DFT results

Crystal & Symmetry & System & Method & Remark & Result & measured \\
\hline
Ba2CdAuZn4 & Pm & - & DFT-r2SCAN & - & formation energy per atom -0.28 eV atom⁻¹ & - \\
Ba2AgIn4Al3 & P-4m2, tetragonal & - & DFT-r2SCAN & - & formation energy per atom -0.38 eV atom⁻¹ & - \\
CrBiS2 & R-3m & - & optPBE-vdW & - & theoretical E_gap 0.00 eV & - \\
C8H12S4 & P-1, triclinic & - & HSE06+D3 & - & theoretical E_gap 2.81 eV & - \\
Hg2CdSeTe2 & P3m1, trigonal & - & DFT-HSE06 & - & theoretical E_gap 0.20 eV & - \\
ordered Ba2AuAs0.5P0.5 & P2/m, monoclinic & - & PET-OMat-S+D3(BJ) (machine-learned potential) & - & average volume per atom 36.7 Å³ per atom & - \\
CaIrO3-type Ga2O3 & Cmcm & - & DFT-HSE06 & - & theoretical direct gap Eg,dir 3.307 eV & Ga2O3 (β, monoclinic, C2/m): smallest direct gap = 4.76 eV \\
ScSbSeTe2 & - & 2D sheet & DFT-PBEsol & doubtful & VBM depth below vacuum 5.68 eV & - \\
alpha-TiAu & - & -1% biaxial strain in the (001) plane & DFT-r2SCAN & - & DOS within ~0.2 eV of EF 0.477 states/eV per atom; average band velocity magnitude at EF 4.350 10⁵ m/s; E_strain 1.728 meV per atom; avg. in-plane stress (+ = tension) -1.608 GPa & - \\
Ti6CoZn & I4/mmm, tetragonal & - & DFT-PBEsol & without LO-TO splitting & maximum zone-center phonon frequency (no LO-TO splitting) 290 cm⁻¹ & - \\
NaBiZr2O6 & C2/m, monoclinic & - & MACE-MPA-0 (machine-learned potential) & - & average volume per atom 17.8 Å³ per atom & - \\
Ir4Mn & C2/m, monoclinic & at 8 GPa & BEEF-vdW & - & DOS within ~0.4 eV of EF 0.931 states/eV per atom; maximum site-projected spin moment 2.265 μ_B & - \\